Calculated properties

Task: estimate the DFT-r2SCAN result for a neutral Ga vacancy defect (Vac_Ga) in Zr4AuGaN2 (P-6m2, No. 187) (32 atoms/cell).
Answer: electronic density of states near the Fermi level (within about 0.4 eV) 0.545 states/eV per atom

Q: What does vdW-DF-C09 give for ordered LaSi0.5Ge0.5 (P21/m, No. 11)?
A: The electronic density of states near the Fermi level (within about 0.4 eV) is 0.796 states/eV per atom.

Task: estimate the DFT-r2SCAN result for As substituting for Ge (site 1 of 3) in Ba2Mg3AlGe4 (P-4m2) (25% As).
Answer: electronic density of states near the Fermi level (within about 0.4 eV) 0.205 states/eV per atom

Task: estimate the HISS result for a neutral Zn vacancy defect (Vac_Zn) (site 5 of 5) in Y2NiZn7 (P-4m2, No. 115) (30 atoms/cell).
Answer: electronic density of states near the Fermi level (within about 0.4 eV) 0.444 states/eV per atom

Task: estimate the r²SCAN+SOC result for a neutral Sr vacancy defect (Vac_Sr) in Sr2Ir4SnSb3 (P-4m2, No. 115) (30 atoms/cell).
Answer: electronic density of states near the Fermi level (within about 0.4 eV) 0.527 states/eV per atom

Task: estimate the optB88-vdW result for NbVSb4 (Cm).
Answer: electronic density of states near the Fermi level (within about 0.4 eV) 0.355 states/eV per atom

Task: estimate the DFT-HSE06 result for a Fe atom occupying a vanadium lattice site (Fe_V) in Nb4VC2N3 (P3m1, No. 156) (substitution level 1/4).
Answer: electronic density of states near the Fermi level (within about 0.4 eV) 0.268 states/eV per atom

Q: What does OFR2 give for an In atom occupying a Pb lattice site (In_Pb) in beta-LiPb (Pm-3m, No. 221) (substitution level 1/16)?
A: The electronic density of states near the Fermi level (within about 0.4 eV) is 0.357 states/eV per atom.

Task: estimate the DFT-r2SCAN result for a neutral Zr vacancy (16-fold site) in ZrIrAs (Imm2) (24-atom cell).
Answer: electronic density of states near the Fermi level (within about 0.4 eV) 0.476 states/eV per atom

Task: estimate the DFT-PBEsol result for a Mo atom occupying a W lattice site (Mo_W) in Nb6WRh (Pm-3, No. 200) (substitution level 1/4).
Answer: electronic density of states near the Fermi level (within about 0.4 eV) 1.011 states/eV per atom

Task: estimate the SCAN result for Ca2PdAu (Cmmm).
Answer: electronic density of states near the Fermi level (within about 0.4 eV) 0.432 states/eV per atom

Q: What does DFT-PBEsol give for MgRuFeP2 (I-4m2, No. 119)?
A: The electronic density of states near the Fermi level (within about 0.4 eV) is 0.537 states/eV per atom.

Q: What does DFT-r2SCAN give for a neutral Co vacancy in Ta4FeCo (I422) (24-atom cell)?
A: The electronic density of states near the Fermi level (within about 0.4 eV) is 1.035 states/eV per atom.

Q: What does AM05 give for Sn substituting for In (site 3 of 5) in In5N3P2 (Cm) (1 in 15)?
A: The electronic density of states near the Fermi level (within about 0.4 eV) is 0.085 states/eV per atom.

Q: What does DFT-HSE06 give for a Si atom occupying an Al lattice site (Si_Al) (14-fold site) in NpFe4Al8 (I4/mmm, No. 139) (12.5% Si-doped)?
A: The electronic density of states near the Fermi level (within about 0.4 eV) is 0.326 states/eV per atom, the spin polarization ratio near the Fermi energy is -18.14 %, the net spin magnetisation per cell is 12.8 μ_B and the maximum spin magnetic moment on a single atom is 3.459 μ_B.

Q: What does r²SCAN+D3(BJ) give for ScTe (P63/mmc, No. 194)?
A: The electronic density of states near the Fermi level (within about 0.4 eV) is 0.627 states/eV per atom.

Q: What does HSE03 give for W4PtCuAl10 (I4/mmm)?
A: The electronic density of states near the Fermi level (within about 0.4 eV) is 0.252 states/eV per atom, the G_Hill is 101.4 GPa, the Hill-averaged Young's modulus is 253.7 GPa, the elastic stiffness constant C11 is 351.1 GPa, the elastic stiffness constant C12 is 89.44 GPa and the elastic stiffness constant C13 is 82.28 GPa.

Task: estimate the DFT-r2SCAN result for a Pt atom occupying an Au lattice site (Pt_Au) (site 3 of 4) in Au9CuIn2 (P4/mmm, No. 123) (substitution level 1/18).
Answer: electronic density of states near the Fermi level (within about 0.4 eV) 0.298 states/eV per atom

Q: What does LAK give for RuNiAl12 (Amm2)?
A: The electronic density of states near the Fermi level (within about 0.4 eV) is 0.362 states/eV per atom.

Task: estimate the HSEsol result for a Bi atom occupying a Ge lattice site (Bi_Ge) (site 1 of 4) in Ge4Si5C3 (P3m1, No. 156) (substitution level 1/12).
Answer: electronic density of states near the Fermi level (within about 0.4 eV) 0.074 states/eV per atom

Task: estimate the DFT-r2SCAN result for Cr substituting for V in D022 VAl3 (I4/mmm) (1 in 9).
Answer: electronic density of states near the Fermi level (within about 0.4 eV) 0.272 states/eV per atom, spin polarization ratio near the Fermi energy 6.67 %, net spin magnetisation per cell 1.205 μ_B and maximum spin magnetic moment on a single atom 2.014 μ_B

Q: What does DFT-HSE06 give for LaPdP (P63/mmc, No. 194) (remark: doubtful)?
A: The electronic density of states near the Fermi level (within about 0.4 eV) is 0.208 states/eV per atom.

Q: What does mTASK give for a neutral Ge-on-Mo antisite (site 2 of 3) in Nb6Mo5Ge (C2/m) (24-atom cell)?
A: The electronic density of states near the Fermi level (within about 0.4 eV) is 0.510 states/eV per atom.

Task: estimate the DFT-HSE06 result for La2AuAl7 (C222, No. 21).
Answer: electronic density of states near the Fermi level (within about 0.4 eV) 0.271 states/eV per atom

Q: What does DFT-r2SCAN give for Zr3RhNiAuZn3 (P3, No. 143)?
A: The electronic density of states near the Fermi level (within about 0.4 eV) is 0.612 states/eV per atom.

Q: What does DFT-r2SCAN give for Ge substituting for Sn in CaGa2Sn (Pnma) (1 in 8)?
A: The electronic density of states near the Fermi level (within about 0.4 eV) is 0.233 states/eV per atom.

Task: estimate the DFT-PBEsol result for a La atom occupying a Th lattice site (La_Th) in Th2Al2C3 (Pnnm, No. 58) (substitution level 1/8).
Answer: electronic density of states near the Fermi level (within about 0.4 eV) 0.251 states/eV per atom

Task: estimate the HISS result for a neutral Cr vacancy defect (Vac_Cr) in CrPt3 (I4/mmm, No. 139) (32 atoms/cell).
Answer: electronic density of states near the Fermi level (within about 0.4 eV) 0.599 states/eV per atom, spin polarization ratio near the Fermi energy -1.51 %, net spin magnetisation per cell 3.338 μ_B and maximum spin magnetic moment on a single atom 3.576 μ_B

Q: What does DFT (LDA) give for CaYSeS (R3m, No. 160)?
A: The electronic density of states near the Fermi level (within about 0.4 eV) is 0.348 states/eV per atom.

Q: What does DFT-r2SCAN give for Mg5AgZn2 (Fmmm, No. 69)?
A: The electronic density of states near the Fermi level (within about 0.4 eV) is 0.300 states/eV per atom.

Q: What does SCAN+rVV10 give for TiPt2Al (P4/mmm, No. 123)?
A: The electronic density of states near the Fermi level (within about 0.4 eV) is 0.698 states/eV per atom.

Task: estimate the DFT-PBEsol result for a Nb atom occupying a Ta lattice site (Nb_Ta) (site 1 of 2) in TiTaC (R3m, No. 160) (substitution level 1/8).
Answer: electronic density of states near the Fermi level (within about 0.4 eV) 0.665 states/eV per atom